Calculated properties

* amorphous indium gallium zinc oxide with an atomic ratio of In:Ga:Zn = 1:4:1, O atom (bonded to 1 In and 2 Ga; 2.87 Å from the defect) at an O vacancy holding two H (charge 0; as two H on metals; the missing O was bonded to 3 Ga; nearest metals Ga at 2.1 Å, Ga at 2.3 Å, Ga at 2.9 Å, Zn at 3.0 Å and Ga at 3.2 Å): LAK on r²SCAN geometries (remark: such values missed their lab check; a learned potential made the glass; includes a lasting rearrangement of the glass; the sign means little, as η is near 1) ¹⁷O quadrupole coupling C_Q (eQV_zz/h) -5.42 MHz
* amorphous In-Ga-Zn oxide (In:Ga:Zn = 1:3:6), O atom (neighbours Zn at 1.93 Å (which has 4 O), Zn at 1.97 Å (4 O), Zn at 1.98 Å (3 O), Zn at 2.01 Å (3 O); 1.94 Å from the defect) at an O vacancy with one H 4.2 Å away (charge -1; as H on metal; the missing O was bonded to 1 Ga and 3 Zn; the metals nearest to the vacant site are Zn at 1.4 Å, Zn at 1.4 Å, Zn at 1.6 Å, Zn at 3.4 Å and Zn at 3.4 Å): DFT (r2SCAN) (remark: such values missed their lab check; a learned potential made the glass; metals trap two of the electrons, and in HSE06 such forms are almost never as stable as charge +1; the sign means little, as η is near 1) ¹⁷O quadrupole coupling C_Q (eQV_zz/h) -2.18 MHz, quadrupolar asymmetry 0.91
* amorphous indium gallium zinc oxide with an atomic ratio of In:Ga:Zn = 3:2:1, O atom (bonded to 1 In and 2 Ga at 1.85 to 2.31 Å), pristine, quenched model 5: r²SCAN with semicore states (remark: such values missed their lab check; a learned potential made the glass; the sign means little, as η is near 1) ¹⁷O quadrupole coupling C_Q (eQV_zz/h) -3.89 MHz
* amorphous GaZnO_x (Ga/Zn = 1/5), O atom (bonded to 2 Ga and 2 Zn; to 2 Ga and 1 Zn without the defect; 3.94 Å from the defect) at an O vacancy with one H 2.8 Å away (charge -1; as H on metal; the missing O was bonded to 1 Ga and 2 Zn; the metals nearest to the vacant site are Zn at 1.5 Å, Ga at 1.6 Å, Zn at 1.9 Å, Zn at 3.2 Å and Zn at 3.5 Å): HSE06 on r²SCAN geometries (remark: such values missed their lab check; a learned potential made the glass; metals trap two of the electrons, and in HSE06 such forms are almost never as stable as charge +1) ¹⁷O quadrupole coupling C_Q (eQV_zz/h) 3.27 MHz
* amorphous InZnO_x (In/Zn = 1/5), O atom (bonded to 4 Zn at 1.95 to 2.11 Å), pristine, quenched model 5: r²SCAN with semicore states (remark: such values missed their lab check; a learned potential made the glass) ¹⁷O quadrupole coupling C_Q (eQV_zz/h) 3.40 MHz
* amorphous In-Ga-Zn oxide (In:Ga:Zn = 3:1:1), O atom (bonded to 3 In and 1 Zn; 2.71 Å from the defect) at an O vacancy (charge 0; the missing O was bonded to 4 In; nearest metals In at 1.9 Å, In at 2.3 Å, In at 2.6 Å, In at 2.6 Å and In at 2.8 Å): DFT (r2SCAN) (remark: such values missed their lab check; a learned potential made the glass; it may ionize in a larger cell) ¹⁷O quadrupole coupling C_Q (eQV_zz/h) 2.71 MHz, quadrupolar asymmetry 0.06
* amorphous GaZnO_x (Ga/Zn = 2/1), O atom (bonded to 3 Ga at 1.83 to 1.99 Å), pristine, quenched model 4: r²SCAN with semicore states (remark: such values missed their lab check; a learned potential made the glass) ¹⁷O quadrupole coupling C_Q (eQV_zz/h) 5.59 MHz
* amorphous In-Ga oxide (In:Ga = 2:1), O atom (bonded to 3 In and 1 Ga at 2.00 to 2.24 Å) (the lower in coupling of 2 such), defect-free, quenched sample 3: LAK on r²SCAN geometries (remark: such values missed their lab check; a learned potential made the glass) ¹⁷O quadrupole coupling C_Q (eQV_zz/h) -1.74 MHz